DFT results

tetragonal Sr2AlO3Cl [P4/nmm] / r²SCAN / splitting of the top two valence bands: 0.00 eV
orthorhombic Ni2InTe [Pbcm] / r²SCAN / ΔH_f: -0.2 eV per atom
monoclinic Y2FeSi2 [C2/m] / r²SCAN / NN Fe–Si separation: 2.38 Å / Si–Si nearest-neighbor distance: 2.49 Å / NN Y–Si separation: 2.90 Å
hexagonal Sc2Al [P63/mmc] / r²SCAN / electric field gradient V_zz at Al: 0.81 ×10²¹ V/m² / Al quadrupolar asymmetry parameter η_Q: 0.00 / magnitude of the Al quadrupole coupling constant: 2.86 MHz / highest nuclear quadrupole resonance frequency of aluminum: 0.857 MHz
trigonal Fr3Rb(TeO3)2 [P-3m1] / r2SCAN+rVV10 / number of electrons in occupied 2p states per O atom: 5.1 / mean energy of the filled oxygen 2p states measured from the valence band edge: -1.51 eV
SrPd4Bi [F-43m] / r²SCAN / R at λ = 450 nm: 51 % / R at λ = 550 nm: 54 % / R at λ = 633 nm: 67 % / R at λ = 650 nm: 66 %
tetragonal Ti4Sn2N [I4/mmm] / r²SCAN / average interband contribution to Im(ε) in the 800–2500 nm range: 33
hexagonal SrAuIn [P-6m2] / r²SCAN / electronic DOS at the Fermi energy: 0.52 per eV per atom